Calculated properties

r2SCAN+rVV10 run on Sn(110) [I4₁/amd]/Cu(110) [Fm3̄m], lattice match 4 finished: work of separation = 2.35 J m-2, smallest cross-interface atomic separation = 2.58 Å, junction contact potential = 0.0200 eV
r2SCAN+rVV10 run on LaTe(100) [Fm3̄m]/InGaAs₂(100) [P4̄m2] [zincblende (110)] (remark: this method failed a lab check: work of separation) finished: work of separation = 0.974 J m-2
r2SCAN+rVV10 run on PtO₂(110) [Pnnm]/CdTe(110) [F4̄3m] finished: work of separation = 1.57 J m-2, smallest cross-interface atomic separation = 2.18 Å, interface dipole = 2.22 eV
r2SCAN+rVV10 run on Mo(110) [Im3̄m]/ZrSiO₄(100) [I4₁/amd], lattice match 4 (remark: this method failed a lab check: work of separation) finished: work of separation = 1.35 J m-2